First-principles data

[DFT (PBEsol)] niobium monosulfide [P-6m2], +1.5% axial strain along [1-100] at fixed cross-section: density of states within about 0.2 eV of the Fermi level = 0.609 states/eV per atom, mean Fermi velocity = 5.732 10⁵ m/s, energy relative to the unstrained cell = 3.259 meV/atom, uniaxial stress, positive in tension = 4.393 GPa
[r2SCAN meta-GGA] Ir3TiAl4 [P2/m], in the Ir3CuAl4 lattice: density of states within about 0.2 eV of the Fermi level = 0.341 states/eV per atom
[r2SCAN meta-GGA] Y2PdMn3In4 [P-4m2]: density of states within about 0.2 eV of the Fermi level = 0.534 states/eV per atom, spin polarisation near the Fermi level = -4.58 %, largest spin moment on one atom = 4.317 μB
[r2SCAN meta-GGA] Mg4CuPdGe2 [P-6m2], +2% axial strain along [1-100] at fixed cross-section: density of states within about 0.2 eV of the Fermi level = 0.331 states/eV per atom, energy relative to the unstrained cell = 2.386 meV/atom, uniaxial stress, positive in tension = 2.331 GPa